Computed values

Compound	Space group	System	Functional	Remark	Result
4H-SiC	P63mc	Ti on Si's site next to a vacancy of Si, on the hexagonal site of Si and the quasi-cubic site of Si, net spin 2 μB at charge -2 and 1 μB at charge -3	r2SCAN	-	mass-weighted displacement ΔQ between charge states -2 and -3 1.07 amu^½ Å; peak atomic displacement for the -2/-3 charge-state pair 0.10 Å
amorphous 1:2:1 indium-gallium-zinc oxide	-	O atom (bonded to 2 In and 1 Ga; 2.31 Å from the defect) at an O vacancy with one H 3.5 Å away (charge -1; as H on metal; the missing O was bonded to 1 In and 2 Ga; the metals nearest to the vacant site are In at 1.5 Å, Ga at 1.7 Å, In at 2.6 Å, Ga at 2.9 Å and Ga at 3.2 Å)	r2SCAN	not checked against measurements; a learned potential made the glass; metals trap two of the electrons, and in HSE06 such forms are almost never as stable as charge +1; without the cell's charged background, about 0.2 eV higher per unit of positive charge; with the core hole its sign may differ	initial-state O 1s core-level binding energy shift relative to the O average in the defect-free film 0.02 eV; initial-state O 1s core-level binding energy shift relative to the same atom in the defect-free structure -0.17 eV
monoclinic HfO2	-	Sr-vacancy pair (Sr(Hf)–V(O)), charge -1, spin 1/2, on the O site with 3 Hf at a mean 2.08 Å, about C1 symmetry, nucleus: Sr with 6 O at 2.27 to 2.54 Å, part of the defect, 3.74 Å from the atom with the most spin	DD-PBE0 on HSE06 geometries	-	⁸⁷Sr quadrupolar coupling constant CQ 98.1 MHz; Voronoi spin population of the atom 0.160 electrons
amorphous 2:1:3 indium-gallium-zinc oxide	-	Zn atom (bonded to 4 O; 3.72 Å from the defect) at interstitial H (charge -1; as a hydroxyl; nearest metals Zn at 2.1 Å, Zn at 2.3 Å, Zn at 2.4 Å, In at 2.5 Å and In at 2.7 Å)	r2SCAN	such values missed their lab check; a learned potential made the glass; the structure isn't a minimum in HSE06; metals trap two of the electrons, and in HSE06 such forms are almost never as stable as charge +1; includes a lasting rearrangement of the glass	⁶⁷Zn quadrupolar coupling constant C_Q 15.8 MHz; electric field gradient asymmetry parameter 0.79
Zn at the Σ5 (310)[001] symmetric tilt grain boundary in fcc Rh	-	substituting for Rh, 4.38 solute atoms per nm²	LAK + Landauer transport	the same calculation in r2SCAN missed its lab check on pure metals' clean boundaries; may not be converged	ΔRA relative to the clean boundary 0.161 fΩ m²; specific resistance 0.663 fΩ m²; ⟨R⟩, average electron reflection probability 61.2 %; G/A (Landauer) 0.9232 ×10¹⁵ S/m²
Si vacancy near the interface of a SiO2 layer on 4H-SiC(11-20)	-	3.8 Å into the 4H-SiC from interface 1, at a site bonded to 4 C	HSE06	one site in one model	net spin magnetic moment in charge state -3 1 μ_B; minimum carbon–carbon separation across the vacancy in the -3 charge state 3.31 Å; highest Hirshfeld atomic spin density, on C, q = -3 0.55 μ_B
gaseous CoH(CH2CHCH2)(CH3O)(CO)2	-	-	ωB97X-D3(BJ)	a species has a lower, rearranged form	electric dipole magnitude 2.72 D
cubic diamond (C)	-	substitutional Ti impurity (Ti(C)), net spin 1 μB at charge +1 and 0 μB at charge 0	r2SCAN	one charge would lose its carrier to a band; from an extrapolated curve; such barriers missed their lab check, and real ones can be far lower	Marcus hole-capture barrier, q = 0 0.28 eV
dissociation of SiH4* into SiH3* and H* on the Si-terminated C54 TiSi2(111) surface precovered with 15.4 F atoms/nm²	-	1.36 nm² cell	harmonic transition-state theory on r2SCAN+rVV10//rev-vdW-DF2	the same calculation in rev-vdW-DF2 missed its lab check on clean surfaces' barriers; the surface itself rearranges; the layer rearranges into a lower form than its reference; the layer has a lower arrangement that the search missed; counts from the reactant's rearranged layer; may include a further rebuilding of the surface; the barrier may be too low, as DFT didn't follow the whole path	log10 kf(200 °C) in s⁻¹ -2.7; log10 kf(300 °C) in s⁻¹ -0.3; log10 kf(400 °C) in s⁻¹ 1.4
alpha-quartz SiO2	P3221	P on Si's site next to interstitial H, net spin 1 μB at charge +1 and 0 μB at charge 0, in a metastable form at charge +1	HISS + one-dimensional multiphonon theory with HSE06 coupling	one charge is never the lowest (negative U); one vibration describes it poorly; from an extrapolated curve; such values missed their lab check badly, and real capture can be far faster	direct multiphonon hole capture cross-section at 300 K, charge state 0 1.6e-15 cm²
ZnTe	F-43m	Ge-for-Zn substitution (Ge(Zn)), net spin 0 μB at charge +2 and 1 μB at charge +1	DD-r2SCAN	such values missed their lab check	structural relaxation energy of the q = +2 state from the atomic positions of the q = +1 state 0.31 eV; dimensionless Huang–Rhys coupling constant S for the defect relaxing in charge state +2 from its charge +1 geometry 19; effective vibrational energy ħΩ of the charge +2 state along the +2/+1 configuration coordinate 15 meV; structural relaxation energy of the q = +1 state from the atomic positions of the q = +2 state 0.34 eV; dimensionless Huang–Rhys coupling constant S for the defect relaxing in charge state +1 from its charge +2 geometry 22; effective vibrational energy ħΩ of the charge +1 state along the +2/+1 configuration coordinate 15 meV
amorphous 3:2:1 indium-gallium-zinc oxide	-	O atom (bonded to 2 In and 1 Ga; 3.59 Å from the defect) at an O vacancy (charge +2; the missing O was bonded to 1 In and 2 Ga; nearest metals Ga at 1.9 Å, Ga at 2.1 Å, In at 2.1 Å, In at 3.3 Å and Ga at 3.5 Å)	r2SCAN	not checked against measurements; a learned potential made the glass; includes a lasting rearrangement of the glass; without the cell's charged background, about 0.2 eV higher per unit of positive charge; with the core hole its sign may differ	initial-state O 1s core-level binding energy shift relative to the O average in the defect-free film 0.13 eV; initial-state O 1s core-level binding energy shift relative to the same atom in the defect-free structure 0.09 eV